Calculated properties

V_O near the a-Al₂O₃/a-In₃GaZn₂O₈ interface, site in the amorphous In₃GaZn₂O₈ film, 1.4 Å off interface 2, bonds to 1 gallium, 2 indium and 1 zinc | TASK (remark: one site in one model; a metastable level in HSE06; not converged with the cell's size; the same calculation in HSE06 missed its lab check) | thermodynamic charge-state transition energy (+1/0) measured from the valence band top of amorphous In₃GaZn₂O₈ 1.05 eV
O vacancy with added H near the amorphous HfO₂/amorphous In₃GaZn₂O₈ interface, 6.4 Å from interface 1 on the amorphous In₃GaZn₂O₈ side | HSE06 (remark: one site in one model; one charge is only metastable; the glass itself may hold the carrier; the passivant doesn't stay bonded at the defect; a nearby site is lower; a lower state of another sort isn't counted; this method missed its lab check) | thermodynamic charge-state transition energy (+3/+1) measured from the valence band top of amorphous In₃GaZn₂O₈ 2.58 eV